When nickel-doped ZrO<sub>2</sub>, monoclinic P21/c polymorph, 9.38% cation-site substitution, 4.69% of O sites vacant as compensation (stress-free, Zr<sub>29</sub>Ni<sub>3</sub>O<sub>61</sub> SQS supercell, one configuration) is calculated with HSE, the one third of the trace of the static dielectric tensor at fixed strain is 18.3, the lowest eigenvalue of the clamped static dielectric tensor is 16.4, the ε<sub>2</sub>^S (static, ε<sub>1</sub>^S ≤ ε<sub>2</sub>^S ≤ ε<sub>3</sub>^S, principal values) is 18.5 and the maximum principal value of the clamped static dielectric tensor (constant strain) is 20.0.

We ran RPBE//rev-vdW-DF2 on SiBr2I adsorbed on Si-terminated C54-TiSi2(111) (remark: the same calculation in rev-vdW-DF2 missed its lab check) and found that its energy of formation from HBr(g), SiH<sub>4</sub>(g), HI(g) and H<sub>2</sub>(g) is -2.15 eV.

When a free-standing (-111) film of 5 cation layers cut from monoclinic (P21/c) HfO2 (with 1 NH3 taken up on each face per 44 Å² cell) is calculated with one-shot HSE06 on r2SCAN+rVV10 orbitals and geometries (remark: not checked against measurements; sensitive to the arrangement of H; the k-mesh can miss a band edge), the mean ionization potential (IP) of the top and bottom surfaces is 6.22 eV, the EA (average of both surfaces) is 0.69 eV and the calculated electronic band gap (counting any surface states) is 5.5 eV.

We ran transition-state theory on optB88-vdW//r2SCAN+rVV10 on the reaction Zr(NMe2)4 → Zr(NMe2)3* + NMe2* (Zr(NMe2)4 = tetrakis(dimethylamido)zirconium) at a full inhibitor layer of acetylacetone (enol) (bound by Hacac → C5H7O2* + ½ H2; 2.7 per nm²) on clean (111) surface of copper (in-plane cell area 1.48 nm², pressure of the gas 10 Pa) (remark: not checked against measurements; a higher saddle may lie on the way; from a constrained structure, not a true saddle; the inhibitors move aside, over an unknown barrier; with estimated vibrations) and found that its lg(k/s⁻¹) for the reaction starting from the adsorbed state, 250 °C is 0.6.

We ran LAK with a full core hole on r2SCAN geometries on an O atom (neighbours In at 2.16 Å (which has 5 O), In at 2.16 Å (6 O), In at 2.19 Å (5 O), In at 2.29 Å (5 O)) in amorphous In-Ga-Zn-O (In:Ga:Zn = 10:1:1) (defect-free, melt-quenched sample 3, broadened by 1 eV, energy scale aligned to the experimental peak of ZnO) (remark: not checked against measurements; a learned potential made the glass) and found that its O K-edge absorption intensity at the top of peak 1 of 2 (as a cross section) is 0.85 Mb and its σ<sub>abs</sub> at O K-edge peak 2 of 2 is 1.03 Mb.

When the reaction SiI3N(C(CH3)(NCH(CH3)2))(CH(CH3)2)* → iPr-amd* + SiI3* on Ni-terminated δ-Ni2Si(100) (axes b < a < c) (iPr-amd: N,N'-diisopropylacetamidinate) is calculated with RPBE//rev-vdW-DF2 (remark: not checked against measurements; a lower, chelated state may have been missed), the reaction energy at infinite separation of the adsorbed species is -2.07 eV.

When SiMe2(NMe2)2 adsorbed on α-quartz SiO2(0001) with 9.7 geminal silanols per nm² (intact molecule, surface coverage 0.70 nm^-2) is calculated with HSE06-D3//r2SCAN+rVV10 (remark: the same calculation in r2SCAN+rVV10 missed its lab check), the ΔE<sub>ads</sub> (negative means binding) is -0.76 eV.

When the aqueous cleavage of the Y-O bond of Y(OH)2(H2O)-OSi(OH)3 (a cluster model of a silicate of Y) by HF with H3O⁺ (3 further explicit waters, etchant at 1 mol/L, its parts already together, a path on which the metal first binds the new group) is calculated with PBE0-D3(BJ)/SMD//B3LYP-D4 (remark: this method missed its lab check; the metal has fewer neighbors than in many solids, so may react far more easily than its film; the metal may hold too few waters; ωB97M-V's barriers on metals are below measured ones; forms with a further bridge, which can be much lower, were left out), the ΔG‡ at 25 °C (maximum rise in G from the reactants or any prior minimum) is 39.7 kJ/mol and the log10 of the pseudo-first-order Eyring rate constant per bond in s⁻¹ at 25 °C and 1 mol/L preassociated etchant is 5.8.

We ran (RPA+rSE)@PBEsol//r2SCAN+rVV10 on the reaction Cl(surface) + HF(g) → F(surface) + HCl(g) on Si0.5Ge0.5(100)-(2×1), with one Cl on each dimer atom, after replacing 0.8 Cl per nm² by F (1.23 nm² cell) (remark: r2SCAN+rVV10 missed its lab check on metals; one random arrangement of the alloy) and found that its ΔE<sub>r</sub> averaged over coverage from 0 to this value is -0.24 eV.

When Al_i in amorphous TiO<sub>2</sub> (charge state +3, ground-state site in each structural model, averaged over models) is calculated with r²SCAN (remark: a learned potential made the glass), the Bader charge on the Al atom is 2.59 e and the spin moment of the whole cell (N↑ − N↓) is 0 μB.

We ran r²SCAN on an O atom (bonded to 4 In; 2.66 Å from the defect) at an O vacancy holding one H (charge +1; as H on metal; the missing O was bonded to 4 In; nearest metals In at 2.1 Å, In at 2.1 Å, In at 2.4 Å, In at 2.5 Å and In at 3.6 Å) in amorphous In-Zn oxide (In:Zn = 1:1) (remark: not checked against measurements; a learned potential made the glass; without the cell's charged background, about 0.2 eV higher per unit of positive charge; with the core hole its sign may differ) and found that its O 1s binding energy shift without final-state effects, relative to the O average in the defect-free film is -0.33 eV and its initial-state contribution to the O 1s binding energy shift, referenced to the same atom with no defect present is 0.32 eV.

We ran r²SCAN on substitutional P on the Ni sublattice at the Σ7 (321)/[-111] STGB in CsCl-type NiAl (solute coverage of one atom per 0.92 nm²) (remark: not checked against measurements) and found that its min E<sub>seg</sub> vs. substitutional solute in bulk NiAl (E<sub>seg</sub> < 0: segregation favored) is -1.65 eV.

When an isolated neutral K–Rb atom pair (lowest electronic state found, unrestricted calculation) is calculated with scalar-relativistic LDA (remark: unlike r2SCAN's), the net number of unpaired spins at a separation of 0.4 Å is 0.00 and the net number of unpaired spins at a separation of 1.1 Å is 2.

When an unsupported Ø 0.63 nm nanowire with [110] axial orientation, made of cubic Ir (space group No. 225) (6 atoms per unit cell, T = 300 K, transport along the wire axis) is calculated with r²SCAN (remark: not checked against measurements; the relaxation wasn't fully converged; magnetic here, unlike the bulk, perhaps spuriously; functionals differ widely on its moments), the G<sub>ball</sub> is 7.76 G₀, the area-specific ballistic conductance G<sub>bal</sub>/A is 1.91 ×10¹⁵ S/m², the bulk-normalized ballistic conductance per area is 0.952, the conductivity normalised by its bulk value at the same constant τ is 0.634 and the majority-spin fraction of the ballistic conductance is 38 %.

We ran r²SCAN on C substituting for Si close to the interface of SiO<sub>2</sub> with the polar 4H-SiC surfaces (0.8 Å into the 4H-SiC from interface 1, the Si face, (0001), of 4H-SiC against SiO2, at a site bonded to 3 C + 1 O, Fermi level at the VBM of 4H-SiC, against graphite and Si) (remark: one site in one model; includes a wider rearrangement of the stack; not checked against measurements) and found that its formation energy of the defect with charge q = +2 is 4.56 eV.

When the removal of one surface atom as MgF2(g) on initially bare (100)-oriented MgO after a surface uptake of 5.7 × 10¹⁴ HF/cm² (1.41 nm^2 surface supercell) is calculated with rev-vdW-DF2//r2SCAN+rVV10 (remark: not checked against measurements; a rebuilt layer, which a real surface needn't reach; an upper bound), the ΔE<sub>removal</sub> at the most favorable site found, with any ligands drawn from the surface is 5.82 eV.

We ran r2SCAN+rVV10 on the reaction H(surface) + 1/2 F2(g) → F(surface) + 1/2 H2(g) on 4H-SiC(0001), with one H on each top Si atom, after replacing 1.0 H per nm² by F (0.98 nm^2 surface supercell) (remark: this method missed its lab check on metals; on the hexagonally stacked one of this polytype's two terraces) and found that its ΔE<sub>r</sub> averaged over coverage from 0 to this value is -4.22 eV.

We ran scalar-relativistic r2SCAN on an isolated neutral W–Pb atom pair (collision treated classically, repulsive wall only, lowest state found, as a function of relative translational energy) (remark: not checked against measurements) and found that its MTCS at 100 eV is 6.01 Å², its MTCS at 300 eV is 3.92 Å², its MTCS at 1000 eV is 2.30 Å² and its MTCS at 3000 eV is 1.34 Å².

We ran ωB97M-V//ωB97X-D3(BJ) on the gas-phase dissociative ionization e⁻ + PdBr → Pd + Br⁺ + 2 e⁻ (remark: not checked against measurements; includes a large, rough spin-orbit shift) and found that its thermodynamic energy threshold E<sub>thr</sub> at 0 K is 13.98 eV.

When the reaction 3/2 Rh(s) + O3(g) → 3/2 RhO2(s) is calculated with RPBE//rev-vdW-DF2 (remark: not checked against measurements), the reaction energy (electronic) is -4.22 eV, the reaction free energy ΔG(T = 200 °C, p<sub>i</sub> = 1 bar for each gas) is -3.10 eV, the reaction free energy ΔG(T = 300 °C, p<sub>i</sub> = 1 bar for each gas) is -2.88 eV and the reaction free energy ΔG(T = 400 °C, p<sub>i</sub> = 1 bar for each gas) is -2.67 eV.

When C on Zn's site in wurtzite ZnO (space group P63mc) (charge +2, C relaxed off the site, no free-carrier scattering, 1e20 defects/cm³) is calculated with HSE06 (partly with r2SCAN force constants) + T-matrix and Boltzmann transport (remark: the same calculation in r2SCAN missed its lab check on dopants that give free carriers; the defect's scattering is probably a little low; rough, as an atom is too loosely held to be harmonic), the lattice thermal conductivity perpendicular to the c axis at 300 K is 15.6 W m-1 K-1 and the κ<sub>ph</sub>(300 K) along c is 19.1 W m-1 K-1.

We ran ωB97X-D3(BJ) on gaseous CHF=CF⁺ (singlet, cation of: 1,2-difluorovinyl radical) (remark: a ground state's spin is unsure) and found that its C-F bond length (min.) is 1.211 Å, its longest C–F bond length is 1.295 Å, its d(C–C) is 1.298 Å and its internuclear distance of the C–H bond is 1.099 Å.

We ran ωB97M-V/SMD//B3LYP-D4 on the Ge-Ge bond-breaking attack of NH<sub>2</sub>O⁻(aq) on the GeH<sub>2</sub>(GeH<sub>3</sub>)-GeH<sub>3</sub> cluster model of germanium (extra explicit H2O: 3, etchant: 1 mol/L, pathway: direct, no adduct) (remark: this method missed its lab check; the change with temperature is unreliable; ωB97M-V's barriers for Ge and SiGe are far above those from measured etch rates) and found that its ΔG‡ at 80 °C (maximum rise in G from the reactants or any prior minimum) is 125.8 kJ/mol and its decadic logarithm of the Eyring–Polanyi rate per bond in s⁻¹ at 80 °C with etchant at 1 mol dm⁻³ is -5.7.

We ran PBEsol on r2SCAN+rVV10 geometries on In/V co-substituted rutile TiO<sub>2</sub> (1 In and 1 V per 8 f.u., each replacing one Ti) (lowest-energy configuration found, relaxed to zero stress, space group P1, parent rutile axes with a ≤ b) (remark: this method missed its lab check) and found that its optical dielectric constant ε<sub>opt</sub> (E ∥ a) is 6.59, its relative permittivity at optical frequencies for E ∥ b is 6.51 and its optical dielectric constant along the c axis is 7.77.